Computed values

formula & method & d(ad–Re), shortest, most stable site [Å] & height h at the preferred adsorption site, above the top atom of the clean surface [Å] & net atomic charge from Bader analysis at the most stable site [e] & abs(μ_spin) on the adatom (Hirshfeld, lowest site) [Bohr magnetons] & ΔE_hcp-fcc [eV] \\
\hline
silver adatom on rhenium (0001) & r²SCAN+rVV10 & 2.77 & 2.27 & -0.02 & 0.00 & -0.068 \\